NiPdGe2 (Pmn21), -4.5% biaxial strain in the (001) plane, other dimensions held / PBEsol / density of states within about 0.2 eV of the Fermi level 0.269 states/eV per atom / energy relative to the unstrained cell 73.48 meV/atom / mean in-plane stress, positive in tension -19.94 GPa
trigonal IrCu2 (P-3m1), ε_biax = -3% in the (0001) plane / PBE / density of states within about 0.2 eV of the Fermi level 0.614 states/eV per atom / energy relative to the unstrained cell 36.96 meV/atom / mean in-plane stress, positive in tension -15.96 GPa
trigonal Cd4As2S (P3m1), ε_biax = -3% in the (0001) plane / r2SCAN / density of states within about 0.2 eV of the Fermi level 0.104 states/eV per atom
monoclinic ZrTiNi2 (Pm) / r2SCAN / density of states within about 0.2 eV of the Fermi level 0.611 states/eV per atom / mean Fermi velocity 2.718 10⁵ m/s
orthorhombic Fe2Co3Pt (Cmmm) / PBEsol / density of states within about 0.2 eV of the Fermi level 0.849 states/eV per atom / spin polarisation near the Fermi level -66.32 % / largest spin moment on one atom 2.764 μB
cubic Cr2CoGa (Fm-3m) / r2SCAN / density of states within about 0.2 eV of the Fermi level 1.084 states/eV per atom / mean Fermi velocity 2.354 10⁵ m/s / spin polarisation near the Fermi level 60.32 % / largest spin moment on one atom 2.814 μB
hexagonal NbVSe2Te2 (P-6m2), under an applied pressure of 3 GPa / r2SCAN / density of states within about 0.2 eV of the Fermi level 0.544 states/eV per atom / spin polarisation near the Fermi level -5.73 % / largest spin moment on one atom 1.127 μB
TiBiFe2O6 (R3), -1% biaxial strain in the (0001) plane / PBEsol / density of states within about 0.2 eV of the Fermi level 0.776 states/eV per atom / spin polarisation near the Fermi level 14.83 % / largest spin moment on one atom 3.532 μB / energy relative to the unstrained cell 1.833 meV/atom / mean in-plane stress, positive in tension -2.510 GPa
monoclinic CsBaSb4 (Pm), ε_biax = +0.5% in the (100) plane / PBE / density of states within about 0.2 eV of the Fermi level 0.306 states/eV per atom / energy relative to the unstrained cell 0.227 meV/atom / mean in-plane stress, positive in tension 0.165 GPa
trigonal MoSiC2 (P3m1) / r2SCAN / density of states within about 0.2 eV of the Fermi level 0.285 states/eV per atom / mean Fermi velocity 3.630 10⁵ m/s
trigonal Re2S3Se (P3m1), using the W2S3Se cell parameters / PBEsol / density of states within about 0.2 eV of the Fermi level 0.782 states/eV per atom / spin polarisation near the Fermi level 11.20 % / largest spin moment on one atom 0.216 μB
Fe2PtPd (Pmmm) / PBE / density of states within about 0.2 eV of the Fermi level 0.678 states/eV per atom / spin polarisation near the Fermi level -50.22 % / largest spin moment on one atom 2.947 μB
monoclinic Hf2S3Se (Cm), using the Mo2S3Se cell parameters / rev-vdW-DF2 / density of states within about 0.2 eV of the Fermi level 0.352 states/eV per atom
tetragonal AuZn2 (I4/mmm), uniaxial [110] strain of +2.25% / PBEsol / density of states within about 0.2 eV of the Fermi level 0.268 states/eV per atom / mean Fermi velocity 11.88 10⁵ m/s / uniaxial stress, positive in tension 1.744 GPa
orthorhombic TaW2 (Fmmm) / PBE / density of states within about 0.2 eV of the Fermi level 0.456 states/eV per atom / mean Fermi velocity 7.474 10⁵ m/s
tetragonal Fe3Co2Ni (P4/mmm) / AM05 / density of states within about 0.2 eV of the Fermi level 1.073 states/eV per atom / spin polarisation near the Fermi level -75.16 % / largest spin moment on one atom 2.686 μB
cubic AsTe (Fm-3m), ε_biax = -0.5% in the (111) plane / r2SCAN (remark: doubtful) / density of states within about 0.2 eV of the Fermi level 0.493 states/eV per atom / mean Fermi velocity 15.35 10⁵ m/s
trigonal TaW2Mo2C5 (P3m1), under an applied pressure of 1.5 GPa / r2SCAN / density of states within about 0.2 eV of the Fermi level 0.262 states/eV per atom
monoclinic FeWSn2 (P2_1), +2.4% (010) biaxial strain, out-of-plane dimension fixed / PBE / density of states within about 0.2 eV of the Fermi level 0.777 states/eV per atom / spin polarisation near the Fermi level -40.75 % / largest spin moment on one atom 2.296 μB / mean in-plane stress, positive in tension 5.203 GPa
tetragonal Ni2CuAl3 (P4mm) / PW91 / density of states within about 0.2 eV of the Fermi level 0.357 states/eV per atom
HfTa2VSi4 (Pmm2) / PBE / density of states within about 0.2 eV of the Fermi level 0.480 states/eV per atom
trigonal NbMoSe2Te2 (P3m1) / PBE / density of states within about 0.2 eV of the Fermi level 0.577 states/eV per atom
Heusler LiAg2Sn (Fm-3m) / r2SCAN / density of states within about 0.2 eV of the Fermi level 0.227 states/eV per atom / mean Fermi velocity 12.31 10⁵ m/s
hexagonal BP (boron monophosphide) (P6_3/mmc) / rSCAN / density of states within about 0.2 eV of the Fermi level 0.245 states/eV per atom / mean Fermi velocity 11.01 10⁵ m/s